First-principles data

Q: What does rev-vdW-DF2 give for the band of the antisymmetric deformation of CH3 bonded to O (6 modes per cell) at the reacting site after the step O-H* + Si(nPr)(OMe)3 → O-Si(OMe)3* + C3H8 on amorphous SiO2 with 4.1 OH per nm² (1.5 nm² cell) (remark: not checked against measurements; one small patch, and a learned potential made the glass; the product may have lower forms)?
A: The infrared intensity (per cell, field normal to the surface) is 12 km/mol.

Q: What does PBEsol give for the band of the O-H stretch of weakly hydrogen-bonded OH bonded to Ga (one mode per cell) at the reacting site after the step O-ZrCl3* + H2O → O-ZrCl2(OH)* + HCl (earlier: ZrCl4 binds at O-H and loses Cl as HCl) on amorphous InGaZnO4 with 6.9 OH per nm² (1.2 nm² cell) (remark: not checked against measurements; one small patch, and a learned potential made the glass; other bonds also changed, which the equation doesn't show; the product may have lower forms; rough, from few k-points)?
A: The infrared intensity (per cell, summed over both in-plane directions) is 540 km/mol.

Q: What does PBEsol give for the band of the rock of CH3 bonded to C (mixed with the twist of CH2 bonded to C and Zn; the higher in wavenumber of 2 such; one mode per cell) at the reacting site after the step O-H* + ZnEt2 → O-ZnEt* + C2H6 on hydroxylated monoclinic HfO2(-111), with 2.3 terminal OH and 2.3 bridging OH per nm² (1.3 nm² cell) (remark: not checked against measurements; the product may have lower forms)?
A: The infrared intensity (per cell, field normal to the surface) is 0.2 km/mol.

Q: What does PBEsol give for the band of the Mo-N stretch of N bonded to two C and Mo (mixed with the skeletal bend at Mo bonded to four N; the higher in wavenumber of 2 such; one mode per cell) at the reacting site after the step N-H* + Mo(NtBu)2(NMe2)2 → N-Mo(NtBu)2(NMe2)* + HNMe2 on β-Si3N4(0001) with 6.0 NH2 and 6.0 NH per nm² (1.5 nm² cell) (remark: not checked against measurements; the product may have lower forms)?
A: The infrared intensity (per cell, field normal to the surface) is 1.3 km/mol.

Task: estimate the PBEsol result for the band of the bend of SiH bonded to three Si (2 modes per cell) at the reacting site before the step Br* + H* → HBr(g) (at the two atoms of one dimer (Si-Br and Si-H)) on slab of Si(001) with an otherwise unterminated 2×1 surface (A_cell = 2.4 nm²) (remark: not checked against measurements; rough, from few k-points).
Answer: infrared intensity (per cell, summed over both in-plane directions) 790 km/mol

Task: estimate the r2SCAN+rVV10 result for the band of the skeletal bend at C bonded to two C and N (mixed with the skeletal bend at CH bonded to two C and Ru; the 2nd highest in wavenumber of 3 such; one mode per cell) at the reacting site after the step aniline → NHPh* + H* (aniline dissociates at a bond to H) on uncovered (0001) face of ruthenium (A_cell = 1.0 nm²) (remark: not checked against measurements; the product may have lower forms).
Answer: infrared intensity (per cell, field normal to the surface) 0.0 km/mol

Task: estimate the rev-vdW-DF2 result for the band of the free S-H stretch of hydrogen-bonded SH2 bonded to Zn (mixed with the S-H stretch of SH bonded to Zn; one mode per cell) on zinc-blende ZnS(110), with one H2S for each top Zn, a third of them split into SH and H (1.2 nm² cell) (remark: not checked against measurements).
Answer: infrared intensity (per cell, field normal to the surface) 0.0 km/mol

Task: estimate the r2SCAN+rVV10 result for the band of the rock of CH3 bonded to N (mixed with the antisymmetric deformation of CH3 bonded to N; the highest in wavenumber of 4 such; one mode per cell) at the reacting site after the step SiMe2(NMe2)2 → SiMe2(NMe2)* + NMe2* on bare α-Al2O3(0001) (1.4 nm² cell) (remark: not checked against measurements; other bonds also changed, which the equation doesn't show; the product may have lower forms).
Answer: infrared intensity (per cell, field normal to the surface) 23 km/mol